{"compound": "amorphous HfO2 surface bearing 6.7 OH groups per nm²", "system": "reaction [C6H6N]* + HfCp2Cl2 → Cl* + [C6H6N]Hf(C5H5)2Cl (HfCp2Cl2 = dichlorobis(cyclopentadienyl)hafnium) at a full inhibitor layer of aniline (bound by aniline + OH* → C6H6N* + H2O; 4.2 per nm²), less one molecule per cell,, lateral cell area: 1.19 nm²", "method": "ωB97M-V//r²SCAN+rVV10", "remark": "not checked against measurements; one patch of a glass that a learned potential made", "reaction energy (from the separated reactants to the adsorbed products) [eV]": -1.01, "reaction energy (from the separated reactants to the separated products) [eV]": 0.40}
{"compound": "the reaction SiI3CH3* → CH3* + SiI3* on Si-terminated tetragonal WSi2(112)", "method": "optB88-vdW//rev-vdW-DF2", "remark": "not checked against measurements", "reaction energy (each species adsorbed separately) [eV]": -1.32}
{"compound": "clean W(110)", "system": "reaction Hf(NMe2)4 → C8H23HfN4* + H* (by C-H scission; Hf(NMe2)4 = tetrakis(dimethylamido)hafnium) at a full inhibitor layer of butanal (bound by butanal → C4H7O* + ½ H2; 4.0 per nm²), lateral cell area: 1.48 nm²", "method": "rev-vdW-DF2//r²SCAN+rVV10", "remark": "not checked against measurements; a product has no bond to the surface, and might desorb", "reaction energy (from the separated reactants to the adsorbed products) [eV]": 0.08}
{"compound": "(100)-oriented Si0.5Ge0.5 with a 2×1 surface whose dimer atoms each carry one H", "system": "etch step (*Ge)2(*GeH)SiH + F2(g) → (*Ge)(*GeH)SiHF + *GeF (F2 breaking the Si-Ge back bond), 1.22 nm² slab cell, reaction at the Si with starting bonds of 1.49 Å to H and 2.38, 2.39 and 2.45 Å to Ge, of which the 2.39 Å one is cleaved", "method": "rev-vdW-DF2//r²SCAN+rVV10", "remark": "not checked against measurements; one random arrangement of the alloy", "reaction energy (from the separated reactants to the product) [eV]": -6.07}
{"compound": "surface reaction RhF6* → RhF5* + F* on the Si-terminated MnP-type RhSi(011) surface (axes b < a < c)", "method": "RPBE//rev-vdW-DF2", "remark": "this method puts whole depositions too far uphill", "reaction energy (each species adsorbed separately) [eV]": -2.40}
{"compound": "amorphous Al2O3 surface bearing 7.2 OH groups per nm²", "system": "reaction GeH4 → GeH3* + H*, lateral cell area: 1.11 nm²", "method": "ωB97M-V//r²SCAN+rVV10", "remark": "not checked against measurements; one patch of a glass that a learned potential made; the slab has a lower form", "reaction energy (from the separated reactants to the adsorbed products) [eV]": 0.75}
{"compound": "the reaction TaBr5* + AlH2* → TaBr4* + AlH2Br* on Al-terminated Al3Ta(110)", "method": "rev-vdW-DF2", "remark": "this method puts whole depositions too far uphill", "reaction energy (each species adsorbed separately) [eV]": -1.68}
{"compound": "hydrogenated amorphous silicon-carbon alloy (a-SiC:H) with 42 at.% H (model composition Si40C44H60)", "system": "reaction Si-H + NH3 → Si-NH2 + H2 of one molecule with one Si-H bond, H bound to 1 Si is displaced from Si with 2 H and 2 C ligands, at a single representative 1.49 Å bond", "method": "r²SCAN+rVV10", "remark": "this method missed its lab check on reaction energies; the glass is a bond-switching model", "reaction energy (from the free gas and the empty glass, with the by-product removed to the gas, negative if favourable) [eV]": -0.04}
{"compound": "Cu2O(100) with 5.6 bridging OH per nm² (a model of copper's native oxide)", "system": "reaction O-H* + CoCp(CO)2 → O-Co(CO)2* + CpH (CoCp(CO)2 = dicarbonyl(cyclopentadienyl)cobalt), 1.43 nm² cell", "method": "rev-vdW-DF2//r²SCAN+rVV10", "remark": "not checked against measurements", "reaction energy (from the separated reactants to the adsorbed products) [eV]": 0.45, "reaction energy (from the separated reactants to the separated products, with the surface annealed) [eV]": 0.76}
{"compound": "a-MoO3 with 4.1 OH/nm² (Mo native oxide model)", "system": "reaction Ru(chd)(CO)3 → C9H7O3Ru* + H* (by C-H scission; Ru(chd)(CO)3 = tricarbonyl(1,3-cyclohexadiene)ruthenium), lateral cell area: 1.46 nm²", "method": "r²SCAN+rVV10", "remark": "not checked against measurements; one patch of a glass that a learned potential made", "reaction energy (from the separated reactants to the adsorbed products) [eV]": -0.69}
{"compound": "surface step CCC(ads) → C2(ads) + C(ads) on C54-phase TiSi2(111) with Si termination", "method": "RPBE//rev-vdW-DF2", "remark": "not checked against measurements; the surface itself rearranges", "reaction energy (each species adsorbed separately) [eV]": 0.08}
{"compound": "the reaction Al(CH3CH(CH2)CH3)(CH3CH(CH3)O)* → Al(CH3CH(CH2)CH3)* + CH3CH(CH3)O* on Al-terminated Al3Ti(110)", "method": "r²SCAN+rVV10//rev-vdW-DF2", "remark": "this method puts whole depositions too far uphill", "reaction energy (each species adsorbed separately) [eV]": 0.39}
{"compound": "Si(100)-(2×1), with one Cl on each dimer atom", "system": "etch step (*Si)GeCl3 → *SiCl + GeCl2(g) (GeCl2 leaving; once the site has reacted with 2 Cl2; Ge in place of the reacting Si atom), 1.18 nm² cell", "method": "rev-vdW-DF2//r²SCAN+rVV10", "remark": "r2SCAN+rVV10 missed its lab check on desorption; includes the strain of a crowded layer", "reaction energy (to the separated products) [eV]": -0.60, "desorption energy of the gaseous product [eV]": 0.32}
{"compound": "the reaction (CH3)2NNH2* → N(CH3)2* + NH2* on Ir(111) precovered with 9.7 F per nm²", "system": "1.03 nm² cell", "method": "r²SCAN+rVV10//rev-vdW-DF2", "remark": "not checked against measurements", "reaction energy (each species adsorbed separately) [eV]": -0.53}
{"compound": "RhCl2(ads) → RhCl(ads) + Cl(ads) on Rh(211) at a CO precoverage of 5.6 nm⁻²", "system": "simulation cell of 1.07 nm² in the surface plane", "method": "r²SCAN+rVV10//rev-vdW-DF2", "remark": "this method puts whole depositions too far uphill; the slab's lower magnetic state isn't used", "reaction energy (each species adsorbed separately) [eV]": -0.04}
{"compound": "vitreous SiO2", "system": "reaction Si-O + HBr → Si-Br + H-O of one molecule with one Si-O bond, representative scissile bond of 1.6 Å, attacked Si center 4-fold coordinated by O, departing O 2-fold by Si with a bond angle of 165°", "method": "rev-vdW-DF2 on r²SCAN+rVV10 geometries", "remark": "the same calculation in r2SCAN+rVV10 missed its lab check on reaction energies; a learned potential made the glass; the attacked bond doesn't fully break", "reaction energy (from the free gas and the empty glass, negative if favourable) [eV]": 1.27}